Calculated properties

r2SCAN-D4//ωB97X-D3(BJ) run on neutral loss of OH on electron ionization of gaseous CrO₂(OH)₂ (products: CrO₂(OH)⁺ + OH + 2 e⁻) (remark: not checked against measurements) finished: thermochemical onset at 0 K = 13.78 eV